Computed values

We ran PBEsol on gamma-Nb4N3 in No. 139 and found that its bulk modulus is 305 GPa.
When K3SbO4 in No. 13 is calculated with r²SCAN, the bulk modulus is 56 GPa.
Experiment gives Al2SiO4F2 (Pnma) a bulk modulus of 170.1 GPa (topaz, single crystal, 293 K, Reuss value from single-crystal elastic constants). We ran r²SCAN on Al2SiO4F2 in Pnma and found that its bulk modulus is 165 GPa.
We ran r²SCAN on Mn2ZnN in Cmcm and found that its bulk modulus is 101 GPa.